r2SCAN+rVV10 run on Cs6SbOBr in F-43m finished: formation enthalpy = -1.11 eV atom⁻¹
DFT (r2SCAN) run on NpNiB4 in Cmmm finished: atomic volume = 9.7 Å³/atom
PET-OMat, harmonic, on a structure that the potential relaxed and DFT didn't run on CsY5CoI8 in P4/m finished: minimum optical mode frequency at Γ from a machine-learning force field (MLFF, imaginary modes negative) = 24 cm^-1, maximum phonon frequency at Γ from a machine-learned interatomic potential (no NAC) = 245 cm^-1, lowest phonon frequency at cell-doubling wavevectors from a machine-learning potential (negative if imaginary) = 18 cm^-1, imaginary soft-mode frequency from an ML potential (most negative value, 0 if none) = 0 cm^-1, MLIP maximum phonon frequency = 250 cm^-1, first moment of the normalised phonon DOS from a machine-learned potential = 89 cm^-1
r2SCAN+rVV10 run on trigonal Li2ZrF6 finished: shear modulus of elasticity = 44 GPa, Young's modulus = 109 GPa